DFT results

According to r2SCAN, a Ga atom (bonded to 4 O; 3.82 Å from the defect) at interstitial H (charge +1; as a hydroxyl; nearest metals Ga at 2.4 Å, Zn at 2.6 Å, Ga at 2.6 Å, In at 2.7 Å and In at 2.7 Å) in amorphous InGaZnO4 (cooled at 270 K/ps) (remark: not checked against measurements; a learned potential made the glass; without the cell's charged background, about 0.2 eV higher per unit of positive charge; with the core hole its sign may differ) has a Ga 1s XPS binding energy shift (initial-state approximation) referenced to the mean of all Ga sites in the defect-free film of 0.22 eV and a change in the atom's initial-state Ga 1s binding energy on introducing the defect of -0.03 eV.